DFT results

Mo(110) with adsorbed AlH$_{2}$(N(CH$_{3}$)$_{3}$) was studied in rev-vdW-DF2 (remark: some starts fell apart, so it may be short-lived), where its shortest Al–Mo bond length between adsorbate and surface equals 2.56 Å, its shortest H–Mo bond length between adsorbate and surface equals 1.87 Å, its Al–N bond distance in the adsorbate equals 2.01 Å, its C–N bond distance in the adsorbate equals 1.49 Å and its Al–H bond distance in the adsorbate equals 1.81 Å.